{"formula": "AlNi16Y2", "sg": "R3m", "xc": "r2SCAN", "mean Bader basin volume (Y) [Å³]": 13.9, "mean Bader basin volume (Ni) [Å³]": 12.5, "mean Bader basin volume (Al) [Å³]": 6.0}
{"formula": "ordered Hf2In0.5Ga0.5P", "sg": "P-6m2", "xc": "r2SCAN", "mean Bader basin volume (Hf) [Å³]": 15.4, "mean Bader basin volume (In) [Å³]": 29.0, "mean Bader basin volume (Ga) [Å³]": 24.4, "mean Bader basin volume (P) [Å³]": 21.6}
{"formula": "RaUSi2O8", "sg": "Cmcm", "xc": "r2SCAN", "mean Bader basin volume (Ra) [Å³]": 28.9, "mean Bader basin volume (U) [Å³]": 15.0, "mean Bader basin volume (Si) [Å³]": 2.7, "mean Bader basin volume (O) [Å³]": 16.7}
{"formula": "Au4Cu5Rh", "sg": "P4/mmm", "xc": "r2SCAN", "mean Bader basin volume (Rh) [Å³]": 15.6, "mean Bader basin volume (Cu) [Å³]": 10.9, "mean Bader basin volume (Au) [Å³]": 17.9}
{"formula": "BiRh2Y6", "sg": "Immm", "xc": "r2SCAN", "mean Bader basin volume (Y) [Å³]": 21.7, "mean Bader basin volume (Rh) [Å³]": 33.3, "mean Bader basin volume (Bi) [Å³]": 45.8}
{"formula": "SrRhPd2Ga4", "sg": "R-3m", "xc": "r2SCAN", "mean Bader basin volume (Sr) [Å³]": 20.6, "mean Bader basin volume (Rh) [Å³]": 16.6, "mean Bader basin volume (Pd) [Å³]": 20.7, "mean Bader basin volume (Ga) [Å³]": 17.1}
{"formula": "Ag2AsSe4Y", "sg": "P2/m", "xc": "r2SCAN", "mean Bader basin volume (Ag) [Å³]": 19.6, "mean Bader basin volume (Y) [Å³]": 15.0, "mean Bader basin volume (As) [Å³]": 18.4, "mean Bader basin volume (Se) [Å³]": 27.6}
{"formula": "Mn2O7Sr4", "sg": "P21/c", "xc": "r2SCAN+U", "mean Bader basin volume (Sr) [Å³]": 16.5, "mean Bader basin volume (Mn) [Å³]": 9.4, "mean Bader basin volume (O) [Å³]": 14.2}
{"formula": "F5SrYb", "sg": "C2/c", "xc": "r2SCAN", "mean Bader basin volume (Sr) [Å³]": 16.2, "mean Bader basin volume (Yb) [Å³]": 11.3, "mean Bader basin volume (F) [Å³]": 13.1}
{"formula": "copper selenite", "sg": "C2/m", "xc": "r2SCAN+U+rVV10", "mean Bader basin volume (Cu) [Å³]": 9.0, "mean Bader basin volume (Se) [Å³]": 16.4, "mean Bader basin volume (O) [Å³]": 13.8}
{"formula": "Cu5Ni5Zn2", "sg": "C2/m", "xc": "r2SCAN", "mean Bader basin volume (Ni) [Å³]": 11.4, "mean Bader basin volume (Cu) [Å³]": 11.1, "mean Bader basin volume (Zn) [Å³]": 11.1}
{"formula": "Cr6TaV5", "sg": "Cmmm", "xc": "r2SCAN", "mean Bader basin volume (Ta) [Å³]": 16.8, "mean Bader basin volume (V) [Å³]": 11.6, "mean Bader basin volume (Cr) [Å³]": 14.0}